magnesium oxide, vacancy–F defect pair (v_Mg–F_O), charge 0, spin 1/2, about C4v symmetry, nucleus: F with 5 Mg at 2.07 to 2.18 Å, part of the defect, 4.31 Å from the atom with the most spin / r2SCAN on HSE06 geometries (remark: HSE06, which gave the structure, may spread the hole too far) / spin density integrated over the atom's Voronoi cell: 0.000 electrons
gallium phosphide, Au-on-Ga substitution (Au_Ga), charge -1, spin 1/2, about Cs symmetry, nucleus: P with 3 Ga at 2.33 to 2.35 Å and 1 Au at 2.42 Å, with the most spin / PBEsol on HSE06 geometries / spin density integrated over the atom's Voronoi cell: 0.215 electrons
baddeleyite (zirconium dioxide), Ni-on-Zr substitution (Ni_Zr), charge +2, spin 1, about C1 symmetry, nucleus: Zr with 7 O at 2.03 to 2.38 Å, 2.38 Å from the atom with the most spin / r2SCAN on HSE06 geometries (remark: a lower, rearranged state exists) / spin density integrated over the atom's Voronoi cell: -0.022 electrons
diamond cubic Si (Fd-3m), Te on Si's site next to Te on Si's site, charge +1, spin 1/2, about C3v symmetry, nucleus: Te with 3 Si at 2.57 Å, part of the defect, 4.18 Å from the atom with the most spin / HSE (remark: probably depends on the cell's size) / spin density integrated over the atom's Voronoi cell: 0.015 electrons / s-orbital spin population in the atom's PAW sphere: 0.003 electrons / p-projected spin magnetization within the atom's PAW sphere: 0.001 electrons / integrated d spin density inside the atomic PAW sphere: 0.003 electrons
tetragonal STO (I4/mcm), Au-on-Ti substitution (Au_Ti), charge -2, spin 1/2, about C1 symmetry, nucleus: Ti with 6 O at 1.81 to 2.03 Å, 3.92 Å from the atom with the most spin / PBEsol on HSE06 geometries (remark: this charge is never the stable one; some of the distortion may be the host's own) / spin density integrated over the atom's Voronoi cell: 0.029 electrons
carbon (Fd-3m), substitutional Tc (Tc_C), charge 0, spin 1/2, about D2d symmetry, nucleus: Tc with 12 C at 1.83 to 2.59 Å, part of the defect and with the most spin / r2SCAN on HSE06 geometries / spin density integrated over the atom's Voronoi cell: 0.763 electrons
cubic Y2O3 (Ia-3), Zr on Y's site, charge 0, spin 1/2, on the Y site with 6 O at a mean 2.28 Å, about C3 symmetry, nucleus: Y with 6 O at 2.24 to 2.34 Å, 3.81 Å from the atom with the most spin, mean of 3 alike / DD-PBE0 on HSE06 geometries / spin density integrated over the atom's Voronoi cell: 0.050 electrons
monoclinic hafnia, Li–Y defect pair (Li_i–Y_Hf), charge +1, spin 1/2, about C1 symmetry, nucleus: Hf with 7 O at 2.04 to 2.20 Å, 2.1 Å from the atom with the most spin / HSE (remark: a lower, rearranged state exists) / spin density integrated over the atom's Voronoi cell: -0.017 electrons / s-orbital spin population in the atom's PAW sphere: -0.001 electrons / p-projected spin magnetization within the atom's PAW sphere: -0.001 electrons / integrated d spin density inside the atomic PAW sphere: -0.017 electrons